{"formula": "CdHg3Zn6S10", "sg": "Pm", "xc": "GGA-PBEsol", "electron effective mass [m_0]": 0.10}
{"formula": "Ni4Cu3Al7", "sg": "Amm2", "xc": "r²SCAN", "DOS within ~0.4 eV of E_F [states/eV per atom]": 0.263}
{"formula": "Ca6PdBi2 (10-10) surface", "sg": "P-62m", "case": "film thickness 14.5 Å", "xc": "HSE", "E_vac − E_F [eV]": 2.87}
{"formula": "Al2SiGeO6", "sg": "P31m", "xc": "HSE", "ρ [g/cc]": 3.720, "mean nearest-neighbor separation [angstrom]": 1.748, "unit cell dimension a [angstrom]": 4.764, "c-axis length [angstrom]": 5.692, "Ge–neighbour distance averaged over the 3 closest atoms [angstrom]": 1.795, "Si–neighbour distance averaged over the 3 closest atoms [angstrom]": 1.643}
{"formula": "palladium phosphide sulfide", "sg": "P2_13", "case": "neutral phosphorus self-interstitial, supercell size: 24 atoms", "xc": "HISS", "DOS within ~0.4 eV of E_F [states/eV per atom]": 0.307}
{"formula": "YMoO3 (1 0 0) surface", "sg": "Pnma", "case": "film thickness 8.8 Å", "xc": "HSE12s", "remark": "not the ground state", "maximum atom-resolved spin moment [Bohr magnetons]": 1.940}
{"formula": "Ba2Cu4Zn5", "sg": "C2/m", "xc": "r2SCAN+SOC", "remark": "doubtful: it includes the strain energy of another functional's geometry", "formation enthalpy [eV atom⁻¹]": -0.09}
{"formula": "HgZn3Se2Te2", "sg": "R3m", "case": "In substituting for Zn (site 2 of 3), 1 in 12", "xc": "GGA-PBEsol", "theoretical energy separation between the highest filled and lowest empty states [eV]": 0.000}
{"formula": "NaCu4S4", "sg": "P-3m1", "case": "neutral sulfur-on-copper antisite (3-fold site), 36-atom cell, μ_i = μ_i(pure element)", "xc": "GGA-PBEsol", "E_f [eV]": 1.93}
{"formula": "chalcopyrite AgInS2", "sg": "I-42d", "case": "Rh substituting for Ag, 1 in 8", "xc": "r2SCAN+D3(BJ)", "total magnetic moment per cell [Bohr magnetons]": 2.071, "maximum atom-resolved spin moment [Bohr magnetons]": 1.325}
{"formula": "TiSbSe4", "case": "neutral Se vacancy (next to 1 Sb and 2 Ti) in a sheet, 36-atom cell", "xc": "GGA-PBEsol", "thickness between the outermost atoms [angstrom]": 3.320, "mean radial shift ⟨Δr⟩ of the defect's first neighbours (negative if inward) [angstrom]": 0.376, "max. displacement of host atoms [angstrom]": 0.513}
{"formula": "pentacopper silicide (10-10) surface", "sg": "P-62m", "case": "film thickness 11.4 Å", "xc": "HSE12s", "E_vac − E_F [eV]": 4.23}
{"formula": "Ta2VFe", "sg": "Fm-3m", "xc": "MACE-MPA-0 (machine-learned potential)", "formation enthalpy [eV atom⁻¹]": -0.06}
{"formula": "Tl2HSBr", "case": "(100)-oriented film, film thickness ~12 Å, plane indexed on the ordered lattice, Cs replacing the outermost Tl atoms", "xc": "HSEsol", "electron affinity (EA) [eV]": 1.99}
{"formula": "BaCuAs (0 0 1) surface", "sg": "P2_13", "case": "film thickness 13.2 Å", "xc": "HSE", "theoretical minimum direct band gap [eV]": 1.529}
{"formula": "Pd3Au2AgSn6 (1 0 0) surface", "sg": "C2/m", "case": "film thickness 13.2 Å", "xc": "HISS", "E_vac − E_F [eV]": 4.50}